Compound, Space group, Case, Theory, IP [eV]
Au2SrSiSe4 (100), #23, film 16.4 angstroms in thickness, r²SCAN+D4, 5.24